ZrPtIn [F-43m, no. 216], (110) facet, t_film = 6.7 Å by SG4 => electron work function 3.8 eV
Cs2NaTlF6 [Fm-3m, no. 225] by r2SCAN50 => calculated maximum gap around the Fermi energy 9.358 eV, calculated HOMO-LUMO gap 9.358 eV
VCo3 [Pm-3m, no. 221], Fe(V) center, 1 in every 8 substituted by r2SCAN+rVV10 (remark: doubtful) => DOS within ~0.4 eV of E_F 0.749 states/eV per atom, spin polarization near E_F -81.76 %, total spin magnetic moment of the cell 21.17 Bohr magnetons, highest spin moment of any atom 3.052 Bohr magnetons
WMo2CrN4 [P-6m2, no. 187], V(Mo)[0] center, 32-atom host supercell by DFT (r2SCAN) => average outward displacement of the defect's nearest neighbors -0.010 angstrom, maximum displacement of a host atom from its unrelaxed position 0.108 angstrom
VPdTe4 [Cm, no. 8] by DFT (PBEsol) => calculated band gap 0.0 eV
ZrNI [P4/nmm, no. 129] by rev-vdW-DF2 => m_h* (harmonic average over directions) 0.449 mₑ
Mg15Co [P-6m2, no. 187], Li(Mg) center (site 5 of 5), 1 in every 45 substituted by r2SCAN+rVV10 => DOS within ~0.4 eV of E_F 0.346 states/eV per atom, spin polarization near E_F -7.86 %, highest spin moment of any atom 1.985 Bohr magnetons
RaFAt [P4/nmm, no. 129], (100) facet, t_film = 9.6 Å by DFT (PBEsol) => surface energy γ 0.3 J m⁻²
Ta2RuCoSi2 [R-3m], (11-20) surface, 3.9 Å film by HISS+SOC => DOS within ~0.2 eV of E_F 0.712 states/eV per atom
Ta4NbC5 [I4/m, no. 87], (001) facet, t_film = 4.4 Å by DFT (r2SCAN) => surface energy γ 1.8 J m⁻²
ZrAu2Ga, thin film exposing the (110) face, ca. 9 Å thick by DFT (PBEsol) => DOS within ~0.2 eV of E_F 0.677 states/eV per atom
Mg3Cd3Zn2Se8 [P-4, no. 81], Sb(Cd) center (site 2 of 2), 1 in every 6 substituted by DFT-LDA (remark: doubtful: it includes the strain energy of another functional's geometry) => ΔE_sub 2.7 eV
La2GaAl5 [Amm2, no. 38] by HSE12s => volume 22 Å3/atom
Ba2Cu2O3 [P-1, no. 2] by MACE-MPA-0+D3(BJ) (machine-learned potential) => volume 21 Å3/atom
SrNiAl2 [R3m] by hybrid DFT (HSE06) (remark: doubtful: it includes the strain energy of another functional's geometry) => formation energy per atom -0.4 eV/atom
Y2Au2In [P4/mbm, no. 127], V(Y)[0] center, 30-atom host supercell by DFT (PBEsol) => DOS within ~0.4 eV of E_F 0.617 states/eV per atom